DFT results

According to HSE06 on r²SCAN geometries, an O atom (bonded to 2 In and 2 Ga; 2.42 Å from the defect) at an O vacancy (charge +2; the missing O was bonded to 1 In, 2 Ga and 1 Zn; nearest metals In at 2.1 Å, Zn at 2.3 Å, Ga at 2.4 Å, Ga at 2.4 Å and In at 2.8 Å) in amorphous indium gallium zinc oxide with an atomic ratio of In:Ga:Zn = 1:3:2 (remark: such values missed their lab check; a learned potential made the glass) has a C_Q (e²qQ/h) of ¹⁷O of -2.91 MHz.

According to HSE06 on r²SCAN geometries, an O atom (bonded to 2 In and 2 Zn; 3.61 Å from the defect) at interstitial H (charge -1; as a hydroxyl; nearest metals Zn at 2.3 Å, In at 2.5 Å, Zn at 2.6 Å, In at 2.8 Å and In at 2.8 Å) in amorphous In-Ga-Zn oxide (In:Ga:Zn = 2:1:3) (remark: such values missed their lab check; a learned potential made the glass; it may ionize in a larger cell; metals trap two of the electrons, and in HSE06 such forms are almost never as stable as charge +1) has a C_Q (e²qQ/h) of ¹⁷O of 2.60 MHz.

According to LAK on r²SCAN geometries, an O atom (bonded to 1 Ga and 2 Zn; 3.09 Å from the defect) at two interstitial H from a split H2 (charge 0; as one H on metal and a hydroxyl; the metals nearest to either H are Zn at 1.6 Å, Ga at 2.5 Å, Zn at 2.5 Å, Ga at 3.2 Å and In at 3.7 Å) in a-InGaZnO$_{4}$ (low density, 4.75 g/cc) (remark: such values missed their lab check; a learned potential made the glass) has a C_Q (e²qQ/h) of ¹⁷O of 4.33 MHz.

According to HSE06 on r²SCAN geometries, an O atom (bonded to 2 In and 1 Zn; 2.92 Å from the defect) at an O vacancy holding one H (charge +1; as H on metal; the missing O was bonded to 2 In and 2 Zn; nearest metals Zn at 1.9 Å, In at 2.1 Å, In at 2.2 Å, Zn at 2.3 Å and Zn at 3.0 Å) in amorphous indium zinc oxide with an atomic In:Zn ratio of 1:1 (remark: such values missed their lab check; a learned potential made the glass) has a C_Q (e²qQ/h) of ¹⁷O of 4.31 MHz.

According to DFT (r2SCAN), an O atom (bonded to 1 Ga and 3 Zn; to 1 Ga and 2 Zn without the defect; 3.22 Å from the defect) at interstitial H (charge -1; as H on metal; nearest metals Zn at 1.6 Å, Zn at 2.0 Å, Zn at 2.4 Å, Ga at 2.5 Å and Ga at 2.9 Å) in amorphous gallium zinc oxide with an atomic Ga:Zn ratio of 1:2 (remark: such values missed their lab check; a learned potential made the glass; usually not the lowest form at this charge; includes a lasting rearrangement of the glass) has a C_Q (e²qQ/h) of ¹⁷O of 3.62 MHz and an electric field gradient asymmetry parameter of 0.50.

At the DFT (r2SCAN) level, an O atom (bonded to 4 Zn; 3.93 Å from the defect) at interstitial H (charge -1; as a hydroxyl; nearest metals Zn at 2.4 Å, Zn at 2.4 Å, Zn at 2.6 Å, Zn at 2.8 Å and In at 2.9 Å) in amorphous indium zinc oxide with an atomic In:Zn ratio of 1:5 (remark: such values missed their lab check; a learned potential made the glass; it may ionize in a larger cell; metals trap two of the electrons, and in HSE06 such forms are almost never as stable as charge +1) shows a C_Q (e²qQ/h) of ¹⁷O of 5.14 MHz and an electric field gradient asymmetry parameter of 0.21.

At the DFT (r2SCAN) level, an O atom (bonded to 2 Ga and 1 Zn; 3.24 Å from the defect) at an O vacancy holding one H (charge +1; as H on metal; the missing O was bonded to 3 Ga; nearest metals Ga at 1.7 Å, Ga at 2.7 Å, Ga at 2.8 Å, Ga at 3.1 Å and Ga at 3.4 Å) in amorphous gallium zinc oxide with an atomic Ga:Zn ratio of 5:1 (remark: such values missed their lab check; a learned potential made the glass) shows a C_Q (e²qQ/h) of ¹⁷O of 4.61 MHz and an electric field gradient asymmetry parameter of 0.32.

At the LAK on r²SCAN geometries level, an O atom (bonded to 3 In and 1 Zn; 3.69 Å from the defect) at an O vacancy holding one H (charge -1; as H on metal; the missing O was bonded to 1 In, 1 Ga and 1 Zn; nearest metals In at 1.8 Å, Zn at 2.1 Å, Ga at 2.3 Å, In at 3.2 Å and In at 3.3 Å) in amorphous indium gallium zinc oxide with an atomic ratio of In:Ga:Zn = 2:3:1 (remark: such values missed their lab check; a learned potential made the glass; it may ionize in a larger cell; metals trap two of the electrons, and in HSE06 such forms are almost never as stable as charge +1; includes a lasting rearrangement of the glass) shows a C_Q (e²qQ/h) of ¹⁷O of -3.52 MHz.

According to DFT (r2SCAN), an O atom (bonded to 4 Ga at 1.96 to 2.11 Å) in amorphous-phase Ga$_{2}$O$_{3}$ (defect-free, quenched sample 7) (remark: such values missed their lab check; a learned potential made the glass) has a C_Q (e²qQ/h) of ¹⁷O of -1.24 MHz and an electric field gradient asymmetry parameter of 0.88.

According to LAK on r²SCAN geometries, an O atom (bonded to 2 Ga and 1 Zn; 2.97 Å from the defect) at an O vacancy with one H 3.7 Å away (charge -1; as H on metal; the missing O was bonded to 1 Ga and 3 Zn; the metals nearest to the vacant site are Ga at 1.3 Å, Ga at 1.7 Å, Zn at 2.3 Å, Zn at 3.3 Å and Zn at 3.4 Å) in amorphous indium gallium zinc oxide with an atomic ratio of In:Ga:Zn = 1:3:6 (remark: such values missed their lab check; a learned potential made the glass; metals trap two of the electrons, and in HSE06 such forms are almost never as stable as charge +1) has a C_Q (e²qQ/h) of ¹⁷O of 4.36 MHz.

At the LAK on r²SCAN geometries level, an O atom (bonded to 1 In and 2 Ga; 3.79 Å from the defect) at interstitial H (charge +1; as a hydroxyl; nearest metals Ga at 2.4 Å, Ga at 2.6 Å, Ga at 2.8 Å, In at 3.1 Å and Zn at 3.1 Å) in amorphous indium gallium zinc oxide with an atomic ratio of In:Ga:Zn = 2:1:1 (remark: such values missed their lab check; a learned potential made the glass) shows a C_Q (e²qQ/h) of ¹⁷O of 5.65 MHz.

According to HSE06 on r²SCAN geometries, an O atom (bonded to 3 In at 2.07 to 2.20 Å) in amorphous-phase In$_{2}$O$_{3}$ (defect-free, quenched sample 7) (remark: such values missed their lab check; a learned potential made the glass) has a C_Q (e²qQ/h) of ¹⁷O of 4.00 MHz.

According to DFT (r2SCAN), an O atom (bonded to 2 In and 1 Ga; 3.28 Å from the defect) at an O vacancy (charge +2; the missing O was bonded to 3 In and 1 Ga; nearest metals In at 2.0 Å, In at 2.1 Å, Ga at 2.3 Å, In at 2.5 Å and Ga at 3.3 Å) in amorphous indium gallium oxide with an atomic In:Ga ratio of 1:1 (remark: such values missed their lab check; a learned potential made the glass) has a C_Q (e²qQ/h) of ¹⁷O of 2.36 MHz and an electric field gradient asymmetry parameter of 0.60.

According to HSE06 on r²SCAN geometries, an O atom (bonded to 3 In at 2.09 to 2.11 Å) in amorphous indium zinc oxide with an atomic In:Zn ratio of 5:1 (defect-free, quenched sample 6) (remark: such values missed their lab check; a learned potential made the glass) has a C_Q (e²qQ/h) of ¹⁷O of 4.09 MHz.

According to DFT (r2SCAN), an O atom (bonded to 4 Zn; 3.12 Å from the defect) at an O vacancy holding one H (charge -1; as H on metal; the missing O was bonded to 4 Zn; nearest metals Zn at 1.7 Å, Zn at 1.8 Å, Zn at 2.3 Å, Zn at 3.2 Å and Zn at 3.4 Å) in amorphous indium zinc oxide with an atomic In:Zn ratio of 1:2 (remark: such values missed their lab check; a learned potential made the glass; it may ionize in a larger cell; metals trap two of the electrons, and in HSE06 such forms are almost never as stable as charge +1; includes a lasting rearrangement of the glass) has a C_Q (e²qQ/h) of ¹⁷O of -2.13 MHz and an electric field gradient asymmetry parameter of 0.35.

At the DFT (r2SCAN) level, an O atom (bonded to 2 Ga and 1 Zn; 3.16 Å from the defect) at interstitial H (charge -1; as a hydroxyl; nearest metals Ga at 2.5 Å, Ga at 2.6 Å, Zn at 2.6 Å, Zn at 2.9 Å and Zn at 3.4 Å) in amorphous gallium zinc oxide with an atomic Ga:Zn ratio of 1:1 (remark: such values missed their lab check; a learned potential made the glass; metals trap two of the electrons; includes a lasting rearrangement of the glass) shows a C_Q (e²qQ/h) of ¹⁷O of 4.22 MHz and an electric field gradient asymmetry parameter of 0.86.

According to HSE06 on r²SCAN geometries, an O atom (bonded to 2 In and 2 Ga at 1.85 to 2.36 Å) in amorphous indium gallium zinc oxide with an atomic ratio of In:Ga:Zn = 1:2:1 (defect-free, quenched sample 5) (remark: such values missed their lab check; a learned potential made the glass) has a C_Q (e²qQ/h) of ¹⁷O of -2.17 MHz.

At the LAK on r²SCAN geometries level, an O atom (bonded to 2 In and 1 Ga; 2.68 Å from the defect) at interstitial H (charge -1; as a hydroxyl; nearest metals Ga at 2.3 Å, Ga at 2.4 Å, In at 2.6 Å, In at 2.8 Å and Ga at 3.0 Å) in amorphous In-Ga oxide (In:Ga = 2:1) (remark: such values missed their lab check; a learned potential made the glass; it may ionize in a larger cell; metals trap two of the electrons, and in HSE06 such forms are almost never as stable as charge +1; includes a lasting rearrangement of the glass) shows a C_Q (e²qQ/h) of ¹⁷O of 5.03 MHz.

According to LAK on r²SCAN geometries, an O atom (bonded to 2 Ga and 1 Zn; 2.70 Å from the defect) at an O vacancy with one H 4.1 Å away (charge -1; as H on metal; the missing O was bonded to 2 Ga and 1 Zn; the metals nearest to the vacant site are Zn at 1.3 Å, Ga at 1.4 Å, Ga at 2.5 Å, Ga at 3.3 Å and Ga at 3.7 Å) in amorphous gallium zinc oxide with an atomic Ga:Zn ratio of 2:1 (remark: such values missed their lab check; a learned potential made the glass; metals trap two of the electrons; includes a lasting rearrangement of the glass) has a C_Q (e²qQ/h) of ¹⁷O of 4.51 MHz.

According to HSE06 on r²SCAN geometries, an O atom (bonded to 1 In, 1 Ga and 1 Zn; 2.60 Å from the defect) at interstitial H (charge -1; as H on metal; nearest metals In at 1.8 Å, Zn at 2.0 Å, In at 2.6 Å, Ga at 3.0 Å and Ga at 3.2 Å) in amorphous indium gallium zinc oxide with an atomic ratio of In:Ga:Zn = 4:1:1 (remark: such values missed their lab check; a learned potential made the glass; usually not the lowest form at this charge) has a C_Q (e²qQ/h) of ¹⁷O of 6.13 MHz.

According to DFT (r2SCAN), an O atom (bonded to 2 In and 2 Zn at 1.90 to 2.18 Å) in amorphous indium gallium zinc oxide with an atomic ratio of In:Ga:Zn = 5:1:3 (defect-free, quenched sample 6) (remark: such values missed their lab check; a learned potential made the glass) has a C_Q (e²qQ/h) of ¹⁷O of 1.19 MHz and an electric field gradient asymmetry parameter of 0.62.

At the LAK on r²SCAN geometries level, an O atom (neighbours Ga at 1.97 Å (which has 6 O), In at 2.09 Å (4 O), In at 2.09 Å (5 O); 3.55 Å from the defect) at an O vacancy holding one H (charge -1; as H on metal; the missing O was bonded to 1 In, 1 Ga and 2 Zn; nearest metals Ga at 1.7 Å, Zn at 1.9 Å, Zn at 1.9 Å, In at 2.6 Å and Ga at 3.2 Å) in amorphous indium gallium zinc oxide with an atomic ratio of In:Ga:Zn = 4:2:3 (remark: such values missed their lab check; a learned potential made the glass; metals trap two of the electrons, and in HSE06 such forms are almost never as stable as charge +1) shows a C_Q (e²qQ/h) of ¹⁷O of 5.29 MHz and an electric field gradient asymmetry parameter of 0.44.

According to DFT (r2SCAN), an O atom (bonded to 3 In and 1 Ga at 1.84 to 2.36 Å) in amorphous In-Ga-Zn oxide (In:Ga:Zn = 10:1:1) (defect-free, quenched sample 7) (remark: such values missed their lab check; a learned potential made the glass) has a C_Q (e²qQ/h) of ¹⁷O of -2.24 MHz and an electric field gradient asymmetry parameter of 0.31.

At the HSE06 on r²SCAN geometries level, an O atom (bonded to 3 In and 1 Zn; 3.27 Å from the defect) at interstitial H (charge -1; as a hydroxyl; nearest metals Zn at 2.5 Å, Zn at 2.6 Å, In at 2.7 Å, In at 2.8 Å and In at 2.9 Å) in amorphous indium zinc oxide with an atomic In:Zn ratio of 2:1 (remark: such values missed their lab check; a learned potential made the glass; metals trap two of the electrons, and in HSE06 such forms are almost never as stable as charge +1; includes a lasting rearrangement of the glass; the sign means little, as η is near 1) shows a C_Q (e²qQ/h) of ¹⁷O of 1.79 MHz.